Within DFT (r2SCAN), PdSrGe (P2_1/c, monoclinic) is found to have a small-sphere absorption in water over the 400–700 nm range of 24 μm²/μm³ and a small-sphere absorption in water over the 700–1350 nm range of 5.9 μm²/μm³.
Sn2Pd7Sr3 (R-3m, rhombohedral) was studied in DFT (r2SCAN), where its modulus of rigidity (G) equals 32.3 GPa, its elastic modulus equals 86.2 GPa, its Poisson ratio equals 0.33, its ρ equals 8.24 g/cm3, its incompressibility K equals 86.2 GPa and its elastic anisotropy (universal index) equals 0.43.
Within r2SCAN+rVV10, ordered W0.5Mo0.5S2 (P-3m1, trigonal) is found to have an electron effective mass of 0.76 m0.
Mo2Ni3Si (P63/mmc) was studied in DFT (r2SCAN), where its max. atomic-sphere spin moment ms equals 0.43 μB.
Within DFT (r2SCAN), Sc3TiIr4 (P4/mmm) is found to have an EFG Vzz (Ti) of 0.08 ×10²¹ V/m², an EFG asymmetry parameter η at the Ti site of 0.00, a magnitude of e²qQ/h at the Ti site of 0.448 MHz and a position of the highest-frequency peak in the titanium NQR spectrum of 0.096 MHz.
Al5V (P6_322, hexagonal) was studied in DFT (r2SCAN), where its enthalpy of formation equals -0.17 eV/atom.
Au3PdLa4 (Pmm2, orthorhombic) was studied in DFT (r2SCAN), where its average Bader charge of La equals 1.46 e, its average Bader charge of Pd equals -1.38 e and its average Bader charge of Au equals -1.49 e.
Within DFT (r2SCAN), RbBiGeO4 (P21/m) is found to have an enthalpy of formation of -1.67 eV/atom.